Calculated properties

CuScSi(10-10) [P-62m], 21.9 Å film by DFT-PBEsol -> mean nearest-neighbour (NN) spacing 2.532 angstrom, geometric slab thickness excluding atomic radii 20.97 angstrom, smallest interatomic separation 2.398 angstrom
F4MgMn [Cmmm], neutral Mg antisite on the Mn site, 24-atom cell by DFT-PBE -> cell spin magnetic moment 15 μB, largest atomic spin magnetic moment 4.585 μB
MgAl4 [C2/m], (001) surface, 6.2 Å film by DFT-PBEsol -> mean nearest-neighbour (NN) spacing 2.863 angstrom, geometric slab thickness excluding atomic radii 5.072 angstrom, smallest interatomic separation 2.861 angstrom
ordered Sb2S1.5Te1.5, two-dimensional structure by DFT-HSE06 -> calculated widest band gap in the vicinity of the Fermi level 1.245 eV, calculated HOMO-LUMO gap 1.245 eV
perovskite F3KMg [Pm-3m] by DFT (LDA) -> conduction-band effective mass 0.49 mₑ
γ-CuBr [F-43m], (110) surface, 10.1 Å film by DFT (LDA) -> ionization energy 5.4 eV
Ga4AsPSb2 [Pm] by MACE-MPA-0+D3(BJ) (machine-learned potential) -> average volume per atom 25 Å³ per atom
ordered In0.25Sc0.5Al0.25N [P-4m2], neutral N vacancy defect (next to 2 In and 2 Sc), 32-atom cell by DFT-HSE06 -> calculated HOMO-LUMO gap 0.000 eV
cubic Laves phase LaMg2, neutral La vacancy defect, 24-atom cell, La-rich by PET-OMat-S (machine-learned potential) -> ΔE_f 1.6 eV
Mg4Ni3(110) [C2/m], 11.4 Å film by DFT-PBEsol -> surface formation energy 1.2 J m⁻²
hcp Cd [P63/mmc], (0001) surface, 22.6 Å film by DFT-PBEsol -> work function Φ 3.9 eV; vs expt.: Cd (A3, P63/mmc): work function 4.1 eV
Pb2ZrTiO6 [Pmm2], neutral Ti-on-Pb antisite, 30-atom cell by HSEsol -> calculated widest band gap in the vicinity of the Fermi level 1.611 eV, calculated HOMO-LUMO gap 1.191 eV, cell spin magnetic moment 2 μB, largest atomic spin magnetic moment 0.754 μB
AgBiBr2Cs2I4 [I4/mmm] by PET-OMAD-S (machine-learned potential) -> average volume per atom 40 Å³ per atom
ordered Ga0.25Al0.75N [P-43m], neutral H interstitial defect, 32-atom cell by DFT (LDA) -> largest host-atom relaxation distance 0.209 angstrom
MoS2, Br substituting for S in a sheet, 1 in 24 by WC (remark: doubtful) -> work function Φ 4.4 eV
Al4C2Si, (11-20) film, about 7 Å thick (on the ordered crystal's own axes) by DFT-PBE -> calculated min. direct gap 0.567 eV